r2SCAN predicts that Rh4Al3Sn2 in #139 has a magnetic moment of 0.0 μB per atom.
r2SCAN predicts that pyrochlore dysprosium ruthenate (remark: 4f moments left out; the magnetic order is undecided) has a magnetic moment of 0.0 μB per atom.
HSE06 gives Gd2UO6 in #164 a magnetic moment of 0.0 μB per atom.
r2SCAN gives double perovskite Ba2MgUO6 a magnetic moment of 0.0 μB per atom.